Simulation summary

Ti4AlSi3 (I4/mmm), As-for-Si substitution (next to 4 Si and 8 Ti), x_As = 8.33% | r2SCAN meta-GGA | average DOS within approximately ±0.4 eV of the Fermi level 0.579 states/eV per atom
HfZrTiN3 (Imm2), C-for-N substitution (site 1 of 3), x_C = 16.7% | DFT (PBE) | average DOS within approximately ±0.4 eV of the Fermi level 0.333 states/eV per atom
MgPdPt2N3F3 (Pm) | DFT (PBEsol) | average DOS within approximately ±0.4 eV of the Fermi level 0.365 states/eV per atom
IrPtNi2Si4 (Pm), Ag-for-Ni substitution (site 2 of 2), 1 of 8 replaced | DFT (PBEsol) | average DOS within approximately ±0.4 eV of the Fermi level 0.277 states/eV per atom
beta′-ZnAg (Pm-3m) | r2SCAN meta-GGA | average DOS within approximately ±0.4 eV of the Fermi level 0.242 states/eV per atom
ordered Ta0.8Nb0.2C (R-3m), Hf-for-Ta substitution (site 2 of 2), x_Hf = 8.33% | DFT-LDA | average DOS within approximately ±0.4 eV of the Fermi level 0.310 states/eV per atom
TiMo3S8 (P-6m2), Nb-for-Mo substitution (site 2 of 2), x_Nb = 8.33% | DFT-LDA | average DOS within approximately ±0.4 eV of the Fermi level 0.223 states/eV per atom
NbW2MoSe8 (Pmm2), Fe-for-W substitution (site 2 of 2), 1 of 4 replaced | r2SCAN+rVV10 (remark: doubtful) | average DOS within approximately ±0.4 eV of the Fermi level 0.086 states/eV per atom